Simulation summary

| crystal | space group | case | theory | remark | Sn 3d binding energy shift with respect to the pristine bulk [eV] |
|---|---|---|---|---|---|
| rutile SnO2 | P42/mnm | Hf on Sn's site, charge 0, atom: Sn with 6 O at 2.05 to 2.07 Å, 3.7 Å from the defect | HSE06 ΔSCF on r2SCAN geometries | such values missed their lab check, which had only other elements | -0.01 |